Calculations on C4H4N8O2 (space group P21/c) with r2SCAN+rVV10 yield an effective mass mn* for electrons 3° away from [101] of 4.6 mₑ, an effective mass mn* for electrons 4° away from [10−1] of 6.1 mₑ and a conduction-band effective mass along b of 11 mₑ.
Calculations on BaMg2Si2 (barium magnesium silicide) (space group I4/mmm) with r²SCAN yield an electric field gradient (EFG) Vzz at barium nuclei of 7.91 ×10²¹ V/m², an EFG asymmetry parameter η at the Ba site of 0.00, a Ba quadrupolar coupling constant CQ (absolute value) of 45.2 MHz, a highest NQR transition frequency for Ba of 22.6 MHz, an electric field gradient (EFG) Vzz at magnesium nuclei of -0.27 ×10²¹ V/m² and an EFG asymmetry parameter η at the Mg site of 0.00.
With r2SCAN+SOC, we obtain for LiSr3NbO6 (lithium strontium niobium oxide) (space group R-3c) a r2SCAN Eg w/ SOC of 3.84 eV.
With r²SCAN, we obtain for La2Pt7Al12 (space group P-6) a bare Drude plasma energy of 3.37 eV, a lowest bare plasma energy over all polarisations of 2.04 eV, a lowest plasmon frequency of 16.10 eV, a percentage of solar radiation absorbed by an opaque slab of 42 %, a visible light transmittance of a 10 nm film of 27 % and a hyperbolic spectral bandwidth Δ(ħω) of 0.00 eV.
With r²SCAN, we obtain for Ni7GeSb2 (space group I4/mmm) a lightness (L*) of 82, a CIE 1976 a* coordinate of 2, a color parameter b* of 12 and a CIELAB chroma C* of 12.
Calculations on Ti2TaV2B6 (titanium tantalum vanadium boride) (space group Cmmm) with r²SCAN yield a ΔEf of -0.92 eV per atom.
With r²SCAN, we obtain for ScHfNi2Sb2 (scandium hafnium nickel antimonide) (space group I-42d) a ρ × λ (worst axis) of 20.0 ×10⁻¹⁶ Ω m².
With r2SCAN+rVV10, we obtain for CsNpTeSe (space group R3m) a magnetic moment of 0.00 Bohr magnetons per atom.
Calculations on Ba2UTiTe7 (barium uranium titanium telluride) (space group Pnma) with r2SCAN+rVV10 yield a mean atoms-in-molecules (AIM) charge on Ba of 1.42 e, a mean atoms-in-molecules (AIM) charge on U of 1.71 e, a mean atoms-in-molecules (AIM) charge on Ti of 1.41 e and a mean atoms-in-molecules (AIM) charge on Te of -0.85 e.
With r²SCAN, we obtain for Sr2Pt3CuSi4 (space group P-4m2) a bare Drude plasma energy of 4.74 eV, a lowest bare plasma energy over all polarisations of 3.08 eV, a lowest plasmon frequency of 16.17 eV, a plasmonic figure of merit −ε′/ε″ at 633 nm of 0.79, a percentage of solar radiation absorbed by an opaque slab of 35 % and a visible light transmittance of a 10 nm film of 39 %.
Calculations on Li2TlMnCl6 (lithium thallium manganese chloride) (space group P-1) with r2SCAN+U+rVV10 yield a computed Eg of 0.20 eV.
Calculations on Hf3ZrSi2 (hafnium zirconium silicide) (space group Fmm2) with r²SCAN yield a Hf 5d partial density of states at the Fermi level per eV per Hf atom of 0.50, a Zr 4d partial density of states at the Fermi level per eV per Zr atom of 0.49 and a Si 3p partial density of states at the Fermi level per eV per Si atom of 0.087.
With r²SCAN, we obtain for KHf2(AsO4)3 (space group R-3c) an As 4p orbital occupancy per atom of 1.1, an occupied As 4p band centre relative to the VBM of -4.63 eV, an O 2p orbital occupancy per atom of 5.0 and an occupied O 2p band centre relative to the VBM of -2.18 eV.
With r²SCAN, we obtain for the Y-Ag compound Y5Ag (space group P4/mmm) an Im ε_inter at ħω = 0.5 eV of 36, an Im ε_inter at ħω = 0.75 eV of 30, an Im ε_inter at ħω = 1 eV of 26, an Im ε_inter at ħω = 1.25 eV of 24, an Im ε_inter at ħω = 1.5 eV of 20 and an Im ε_inter at ħω = 2 eV of 14.
With r2SCAN+rVV10, we obtain for the Ca-Sc-Zr-Bi compound Ca2ScZrBi4 (space group P2/m) a Bi 6p orbital occupancy per atom of 4.2 and an EF-referenced center of mass of the occupied Bi 6p partial DOS of -1.80 eV.
Calculations on C20H28N8Na2NiO6 (space group P-1) with r2SCAN+rVV10 yield a Ni quadrupolar coupling constant CQ (absolute value) of 9.64 MHz and a highest NQR transition frequency for Ni of 4.92 MHz.
With r²SCAN, we obtain for HfZr3Sn2N2 (hafnium zirconium tin nitride) (space group P3m1) a bare Drude plasma energy of 5.42 eV, a lowest bare plasma energy over all polarisations of 3.35 eV, a lowest plasmon frequency of 15.49 eV, a percentage of solar radiation absorbed by an opaque slab of 39 %, a visible light transmittance of a 10 nm film of 22 % and a hyperbolic spectral bandwidth Δ(ħω) of 0.00 eV.
With r²SCAN, we obtain for the Mg-Rh-Au-Ga compound Mg3RhAu2Ga3 (space group P-62m) a plasma frequency ωp of 5.07 eV, a root-mean-square Fermi velocity of 7.38 ×10⁵ m/s, a ρ0 × λ of 16.5 ×10⁻¹⁶ Ω m², a smallest principal plasma frequency of 4.33 eV, a max. plasma freq. of 5.40 eV and a resistivity scaling figure of merit ρλ for the best axis of 16.1 ×10⁻¹⁶ Ω m².
Calculations on the Mg-Pd-Cu-Sn compound MgPdCuSn (space group F-43m) with r²SCAN yield a density of states at the Fermi level with spin-orbit coupling of 0.23 per eV per atom.
With r2SCAN+U, we obtain for CoMn3O8 (cobalt manganese oxide) (space group R-3m) a magnetization of 0.90 T.
Calculations on TaV2O6 (space group Amm2) with r2SCAN+SOC yield a spin-only saturation magnetization μ₀M_s of 0.36 T.
With r²SCAN, we obtain for VMoRh6 (space group P4/mmm) a lightness (L*) of 90, a CIE 1976 a* coordinate of -2, a color parameter b* of 1 and a CIELAB chroma C* of 2.
Calculations on the Co-Pt compound Co2Pt (space group I4/mmm) with r²SCAN yield a Co 3d partial density of states at the Fermi level per eV per Co atom of 0.81 and a Pt 5d partial density of states at the Fermi level per eV per Pt atom of 0.38.
With r²SCAN, we obtain for ZrMnC (zirconium manganese carbide) (space group P-62m) a reflectance dip wavelength of 390 nm and a R_min at the reflectivity dip of 38 %.
With r2SCAN shifted to the HSE06 gap, we obtain for Sr10Cu5WMo4O30 (space group C2/m) a static refractive index n(0) of 2.22, a high-frequency dielectric constant ε∞ of 4.94, a n at 589 nm of 2.32, a birefringence Δn at long wavelengths of 0.200, a birefringence Δn at 589 nm of 0.261 and an Abbe number of 16.
With r²SCAN, we obtain for the Co-Ni-Ir compound Co4Ni2Ir3 (space group C2/m) a local magnetic moment on Ni of 0.75 Bohr magnetons.
Calculations on In2Se (indium selenide) (space group Pnnm) with r2SCAN+rVV10 yield a DOS at EF of 0.33 per eV per atom.
With HSE, we obtain for CaGeS2 (space group P21/m) a computed minimum direct band gap of 1.50 eV and a computed band gap with SOC of 1.48 eV.
With r²SCAN, we obtain for YFe4P12 (yttrium iron phosphide) (space group Im-3) a R at λ = 450 nm of 45 %, a R at λ = 550 nm of 47 %, a R at λ = 633 nm of 48 % and a R at λ = 650 nm of 48 %.
With r2SCAN+rVV10, we obtain for Rb2PtHgH6 (rubidium platinum mercury hydride) (space group P-3m1) a computed minimum direct band gap of 2.40 eV and a computed band gap with SOC of 2.25 eV.
With r²SCAN, we obtain for Co6CuP4 (cobalt copper phosphide) (space group P-6m2) a Co 3d orbital occupancy per atom of 8.0, an EF-referenced center of mass of the occupied Co 3d partial DOS of -2.37 eV, a Cu 3d orbital occupancy per atom of 9.7, an EF-referenced center of mass of the occupied Cu 3d partial DOS of -3.25 eV, a P 3p orbital occupancy per atom of 3.7 and an EF-referenced center of mass of the occupied P 3p partial DOS of -5.71 eV.
With r²SCAN, we obtain for Y2MnC4 (yttrium manganese carbide) (space group P-1) a modulus of rigidity (G) of 62.4 GPa, an elastic modulus (E) of 161 GPa, a transverse contraction ratio of 0.29, a mass density of 5.01 g/cm3, an incompressibility K of 125 GPa and a universal anisotropy index A^U of 0.66.